HSE06 hybrid DFT predicts that tetragonal HfGeO4 (I41/amd, No. 141) has an electron effective mass of 0.47 m_e. r2SCAN meta-GGA gives InGa4As4Sb (Cm) an electron effective mass of 0.03 m_e. mTASK gives ZrVO4F (C2/m) an electron effective mass of 1.64 m_e. HISS+SOC gives orthorhombic Ca2GeS4 (Fddd, No. 70) an electron effective mass of 0.59 m_e. SCAN+rVV10 gives BaCuPS4 (I-4) an electron effective mass of 1.66 m_e. r²SCAN+D3(BJ) predicts that triclinic Al2Te2BrI (P1, No. 1) has an electron effective mass of 0.38 m_e. rVV10 gives monoclinic Mo2SeTe3 (Cm, No. 8) (remark: doubtful) an electron effective mass of 0.60 m_e. SCAN gives orthorhombic InSbSe3 (Cmc21, No. 36) an electron effective mass of 0.27 m_e. HSE06 hybrid DFT gives tetragonal CaZnSiGeN4 (I-4, No. 82) an electron effective mass of 0.29 m_e. GGA-PBEsol gives triclinic Ag4AlGa3Te8 (P1, No. 1) an electron effective mass of 0.07 m_e. TASK gives a two-dimensional (2D) nanosheet of monoclinic Zr4S7Se (Cm, No. 8) (N = 2 layers) an electron effective mass of 0.54 m_e. GGA-PBEsol predicts that monoclinic Mg2CdSe3 (Cc, No. 9) has an electron effective mass of 0.16 m_e. HSE06 hybrid DFT predicts that tetragonal K2NaNbO4 (I-4, No. 82) has an electron effective mass of 0.63 m_e. GGA-PBEsol gives monoclinic Ba3NF3 (P21/m, No. 11) an electron effective mass of 0.67 m_e. r2SCAN meta-GGA gives stannite Ag2CdGeSe4 (remark: doubtful: the gap is so narrow that the bands may be inverted) an electron effective mass of 0.06 m_e. r²SCAN+SOC gives tetragonal InGa2Al2N5 (I4mm, No. 107) an electron effective mass of 0.56 m_e. rVV10 predicts that a two-dimensional (2D) nanosheet of monoclinic PbCdBr2I2 (C2/m, No. 12) (N = 4 layers) has an electron effective mass of 0.33 m_e. r²SCAN+D3(BJ) gives a two-dimensional (2D) nanosheet of trigonal As2Se3 (P-3m1, No. 164) (1 monolayer) an electron effective mass of 0.11 m_e. rVV10 gives a sheet of PbO (P63mc) (4 layers) an electron effective mass of 0.62 m_e. HISS predicts that rhombohedral Tl2MnSnCl6 (R-3, No. 148) (remark: not the ground state) has an electron effective mass of 0.59 m_e. r²SCAN+SOC gives rhombohedral MgHgZn2S4 (R3m, No. 160) an electron effective mass of 0.18 m_e. vdW-DF2 predicts that cubic Ti4Fe3RuAl8 (P-43m, No. 215) (remark: doubtful: the gap is so narrow that the bands may be inverted) has an electron effective mass of 3.70 m_e. rev-vdW-DF2 predicts that monoclinic Pb2Sn6Se5S3 (Cm, No. 8) has an electron effective mass of 0.21 m_e. HSE06+D3(BJ) predicts that rhombohedral SiGeSb2Se6 (R3, No. 146) has an electron effective mass of 0.14 m_e.